First-principles data

Calculations on Ca<sub>2</sub>(O<sub>2</sub>)F<sub>5</sub> in Cmmm with r2SCAN yield a magnitude of the O quadrupole coupling constant of 8.99 MHz and a maximum oxygen nuclear quadrupole resonance (NQR) frequency of 2.70 MHz.
Calculations on Sc<sub>5</sub>Rh<sub>6</sub>Ga in Immm with r2SCAN yield an average Sc Bader charge of 1.57 e, an average Rh Bader charge of -1.35 e and an average Ga Bader charge of 0.27 e.
Calculations on Li<sub>2</sub>Cd<sub>3</sub>Br<sub>8</sub> in C2/m with HSE06 yield a calculated direct band gap of 4.02 eV and a calculated E<sub>g</sub> (with SOC) of 3.86 eV.
With r2SCAN, we obtain for Nb<sub>2</sub>IrPd in P4/mmm a magnitude of the Pd quadrupole coupling constant of 16.2 MHz and a maximum palladium nuclear quadrupole resonance (NQR) frequency of 4.85 MHz.
With HSE06, we obtain for ZrP<sub>2</sub>S<sub>6</sub> in R3 a calculated electronic band gap of 2.72 eV.
With r2SCAN, we obtain for trizinc dicitrate dihydrate (C<sub>12</sub>H<sub>14</sub>O<sub>16</sub>Zn<sub>3</sub>) in P-1 an electronic band gap at the r2SCAN level without SOC of 5.10 eV.
Calculations on Zr<sub>4</sub>CoNiAs<sub>2</sub> in Pm with r2SCAN yield a largest sphere-integrated spin magnetic moment of 1.11 μB.
Calculations on In<sub>7</sub>GeIrO<sub>8</sub> in F-43m with HSE06 yield a calculated electronic band gap of 1.39 eV.